- MoCl5 on Cl/Mo(110) at an Cl precoverage of 5.3 atoms/nm², 1.12 nm² cell: r2SCAN+rVV10//rev-vdW-DF2 (remark: the same calculation in rev-vdW-DF2 missed its lab check on clean surfaces; the layer rearranges into a higher form than its reference, and a lower one may exist; it may split as it lands; an adsorbed state may be short-lived) coverage-induced change in adsorption energy from the clean surface (positive if weaker) 1.83 eV